First-principles data

* amorphous InGaZnO4 of low density (5.53 g/cm³), O atom (bonded to 1 Ga and 3 Zn at 1.88 to 2.07 Å), defect-free, quenched sample 4: r2SCAN with semicore states (remark: such values missed their lab check; a learned potential made the glass) NQCC C_Q for ¹⁷O -2.61 MHz